Simulation summary

Crystal, Space group, Case, Functional, Result
Zr2TaW3C3, P4/mmm, -, DFT (r2SCAN), bulk modulus 270 GPa
monoclinic Ir2TiO7, "P2_1, #4", -, r2SCAN+rVV10, density 8.20 g/cm³; energy above competing phases 40 meV/atom; cohesive energy 5.58 eV/atom; states at Fermi level 0.29 per eV per atom
tetragonal ZnCu2V, "P4/mmm, #123", -, DFT (r2SCAN), density 8.12 g/cm³; energy above competing phases 10 meV/atom; cohesive energy 3.54 eV/atom; states at Fermi level 0.42 per eV per atom
triclinic Nb2FeO7, "P-1, #2", -, r2SCAN+U+rVV10, volume 11.5 Å³ per atom
monoclinic CoRuO5B, "P2_1/c, #14", -, r2SCAN+U, formation energy -1.60 eV per atom
triclinic TaRuO5, "P-1, #2", -, r2SCAN+rVV10, density 7.59 g/cm³; energy above competing phases 58 meV/atom; cohesive energy 6.23 eV/atom
wurtzite CdO, -, -, DFT (r2SCAN), shear modulus 15 GPa; Young's modulus 44 GPa
Na4CdOF4, P4/mmm, -, hybrid DFT (HSE06), calculated band gap 1.83 eV
rhombohedral NbAl3O6, "R-3m, #166", -, DFT (r2SCAN), formation energy -3.05 eV per atom
Mg2ZnO3, Cmc21, -, G0W0 from HSE06, least direct gap by G0W0 from HSE06 5.78 eV; excess of the least direct gap over the band gap by G0W0 from HSE06 0.00 eV
triclinic Tl4Sb4TeS7, "P1, #1", (1 0 0) facet, r2SCAN+rVV10, surface energy 0.18 J/m²
monoclinic Co3C2, "C2/m, #12", -, DFT (r2SCAN), volume 9.9 Å³ per atom
cubic IrLuRb2O6, "Fm-3m, #225", -, DFT (r2SCAN), formation energy -1.84 eV per atom
cubic AlBiBa2O6, "Fm-3m, #225", -, DFT (r2SCAN), shear modulus 94 GPa; Young's modulus 231 GPa
orthorhombic NiTiP, "Pnma, #62", "(2 1 0) facet, without spin polarization", DFT (r2SCAN), surface energy 1.63 J/m²
orthorhombic Al2FeNiS5, "P222_1, #17", -, r2SCAN+rVV10, net magnetic moment 0.01 μB per atom